{"compound": "non-crystalline InGaZnO4", "system": "Ga atom (with a share of the trapped electrons; neighbours O at 1.87, 1.92 and 1.96 Å; nearest metal Zn at 2.35 Å; 2.56 Å from the defect) at interstitial H (charge -1; as a hydroxyl; nearest metals Zn at 2.3 Å, Zn at 2.5 Å, Ga at 2.6 Å, Zn at 2.6 Å and Ga at 2.7 Å)", "method": "r²SCAN", "remark": "a learned potential made the glass; metals trap two of the electrons, and in HSE06 such forms are almost never as stable as charge +1", "increase in s-electron count within the atomic sphere relative to the same atom without the defect": 0.13}
{"compound": "amorphous In-Ga-Zn-O (In:Ga:Zn = 2:1:1)", "system": "In atom (with a share of the trapped electrons; neighbours O at 2.14, 2.21, 2.25 and 2.40 Å; nearest metal Ga at 2.89 Å; 1.68 Å from the defect) at an O vacancy (charge 0; the missing O was bonded to 2 In and 1 Ga; nearest metals Ga at 1.6 Å, In at 1.7 Å, In at 2.2 Å, Zn at 3.8 Å and In at 3.9 Å)", "method": "r²SCAN", "remark": "a learned potential made the glass", "increase in s-electron count within the atomic sphere relative to the same atom without the defect": 0.12}
{"compound": "a-In-Zn-O (cation ratio In:Zn = 1:2)", "system": "In atom (with a share of the trapped electrons; neighbours O at 2.08, 2.13, 2.20 and 2.26 Å; nearest metal In at 2.82 Å; 4.81 Å from the defect) at an O vacancy holding one H (charge -1; as H on metal; the missing O was bonded to 1 In and 2 Zn; nearest metals Zn at 1.8 Å, Zn at 2.0 Å, In at 2.2 Å, In at 3.2 Å and Zn at 3.3 Å)", "method": "r²SCAN", "remark": "a learned potential made the glass; it may ionize in a larger cell; metals trap two of the electrons, and in HSE06 such forms are almost never as stable as charge +1", "increase in s-electron count within the atomic sphere relative to the same atom without the defect": 0.08}